Calculated properties

GaNb$_{4}$Ge (P4/mcc), (101) slab, film thickness 6.0 Å by r²SCAN+SOC (remark: doubtful: it includes the strain energy of another functional's geometry) → surface energy 2.2 J/m2
SnCu$_{2}$Cl$_{6}$, neutral Sn vacancy (V$_{Sn}$) in a sheet, 36-atom simulation cell, with respect to the elemental phases by r²SCAN+D3(BJ)-ATM (remark: doubtful: it includes the strain energy of another functional's geometry) → formation energy 2.3 eV
Bi$_{5}$Y$_{6}$Te (C2/m), (010) slab, film thickness 13.2 Å by HISS (remark: doubtful: it includes the strain energy of another functional's geometry) → surface energy 1.1 J/m2
ScMnRuSi2 (I-4m2), neutral Si-on-Sc antisite, 25-atom cell by HSE06 → density of states within about 0.4 eV of the Fermi level 0.306 states/eV per atom, spin polarisation near the Fermi level 6.90 %, net spin moment of the cell 15.33 μB, largest spin moment on one atom 3.514 μB
AlGeO$_{3}$ (P$\bar{3}$1m), (10$\bar{1}$0) slab, film thickness 12.6 Å by WC → electron affinity 3.5 eV
HfY$_{2}$P$_{3}$ (P$\bar{3}$m1), neutral He in an interstitial position (He$_{i}$), 24-atom host supercell by PBEsol → density of states within about 0.4 eV of the Fermi level 0.246 states/eV per atom
AlAu$_{2}$ (I4$_{1}$/amd), (001) slab, film thickness 22.8 Å by PBEsol (remark: doubtful) → surface energy 0.7 J/m2
NiRuSi (Pnma), (100) slab, film thickness 8.2 Å by LDA (remark: doubtful: it includes the strain energy of another functional's geometry) → surface energy 3.0 J/m2
V2Pd5 (C2/c), (110) surface, 8.7 Å film by r²SCAN → magnetic moment 0.5 μB/atom
GaAlN2 (Cm), (010) surface, 7.9 Å film by HSE06@PBE → electron affinity 3.1 eV
Pd$_{3}$Pt$_{4}$Ru (I4/mmm) by r²SCAN+SOC → density of states within about 0.4 eV of the Fermi level 1.324 states/eV per atom
Al$_{2}$Ga$_{3}$N$_{2}$P$_{3}$ (I$\bar{4}$m2), neutral N-on-P antisite (N$_{P}$) (next to 4 Ga), 50-atom simulation cell, with respect to the elemental phases by PBEsol → formation energy -0.2 eV
AcPtI, sheet by r²SCAN → electron affinity 3.9 eV
nickel aluminate (NiAl$_{2}$O$_{4}$) (I4$_{1}$/amd) by PBEsol → lattice constant a 5.706 Å, lattice constant c 8.067 Å
Y3NiAl3Ge2 (P-62m), (10-10) surface, 11.9 Å film by PBEsol → work function 3.1 eV
magnesium aluminate spinel (Fd$\bar{3}$m), Cu incorporated on the Al sublattice (Cu$_{Al}$), 1 out of 16 by r²SCAN → lattice constant a 8.092 Å, mean distance from the doped site to its 6 nearest neighbours 1.994 Å, change in volume per atom 0.527 %
Sn$_{3}$AgNi$_{3}$ (Cm), (010) slab, film thickness 8.2 Å by PBEsol → calculated band gap 0.0 eV
Hg$_{2}$Cd$_{3}$Se$_{2}$Te$_{3}$ (Cm), (010) slab, film thickness 4.5 Å by HSEsol → calculated smallest direct gap 2.319 eV
WV$_{2}$TaTe$_{8}$ (Imm2) by rVV10 → density of states within about 0.4 eV of the Fermi level 0.567 states/eV per atom, spin polarisation near the Fermi level -5.11 %, largest spin moment on one atom 1.007 μB
CoNi3Al3 (Imm2), (100) surface, 6.6 Å film by HSE06 (remark: doubtful) → density of states within about 0.2 eV of the Fermi level 0.281 states/eV per atom
AuRhMg$_{2}$ (P4/mmm), neutral Mg-on-Rh antisite (Mg$_{Rh}$), 32-atom host supercell by AM05 → density of states within about 0.4 eV of the Fermi level 0.317 states/eV per atom
FeBa$_{3}$N$_{3}$ (P6$_{3}$/m) by r²SCAN → density of states within about 0.4 eV of the Fermi level 0.161 states/eV per atom, largest spin moment on one atom 1.694 μB
LiNbO3-type zinc metastannate (R3c), Pd incorporated on the Zn sublattice (Pd$_{Zn}$), 1 out of 8 by optB86b-vdW → net spin moment of the cell 1.987 μB, largest spin moment on one atom 1.209 μB
Sb$_{6}$Se$_{4}$Te$_{5}$ (C2/m), 2D sheet, N = 2 layers by HISS → ionization potential 5.1 eV
ordered Mg$_{0.25}$Hg$_{0.75}$Te (R3m), (11$\bar{2}$0) slab, film thickness 9.2 Å by PBEsol+D3(BJ) → ionization potential 5.1 eV
Ti5Ga2Sn (Fmmm), neutral Sn vacancy, 32-atom cell, from the pure elements by PBEsol → formation energy 3.8 eV
CoSmSb$_{2}$ (P4/nmm) by BEEF-vdW (remark: doubtful) → density of states within about 0.4 eV of the Fermi level 1.845 states/eV per atom, spin polarisation near the Fermi level 68.19 %, largest spin moment on one atom 5.421 μB
AgPd$_{2}$Mg (P4/mmm), Li incorporated on the Pd sublattice (Li$_{Pd}$), 1 out of 16 by BEEF-vdW (remark: doubtful: the average over energy may be far from the value at the Fermi level itself, and can even change the other way) → density of states within about 0.4 eV of the Fermi level 0.291 states/eV per atom
In$_{2}$AgSc$_{3}$ (P$\bar{3}$m1), (10$\bar{1}$0) slab, film thickness 12.8 Å by r²SCAN → surface energy 1.2 J/m2
BaFe2B2O7 (R32) by PBEsol+DMFT (remark: not the ground state) → largest lasting moment of a d shell in the paramagnet 4.679 μB, largest instantaneous moment of a d shell 4.708 μB
PbZnCu$_{2}$S$_{4}$ (Pmn2$_{1}$) by PET-OMAD-S (machine-learned potential) → elastic Debye temperature 249.0 K
Al$_{5}$Ga$_{2}$P$_{7}$ (R3m), Si incorporated on the P sublattice (Si$_{P}$) (site 5 of 7), 1 out of 21 by r²SCAN → calculated widest gap near the Fermi level 1.478 eV, calculated gap between filled and empty levels 0.000 eV